First-principles data

## Al1 Ga1 N2 in P4/mmm, -0.8% biaxial strain parallel to (001)
WC results
remark: doubtful
mean in-plane stress, positive in tension: -3.434 GPa

## willemite-II silicon nitride in I4̄3d, under biaxial strain of +1% in the (111) plane, other dimensions fixed
PBE results
mean in-plane stress, positive in tension: 6.184 GPa

## beta-germanium nitride, -1% biaxial strain parallel to (0001)
PBE results
mean in-plane stress, positive in tension: -4.029 GPa

## Pb1 S2 Ta1 in P6₃/mmc, -0.8% biaxial strain parallel to (0001)
PBE results
mean in-plane stress, positive in tension: -1.458 GPa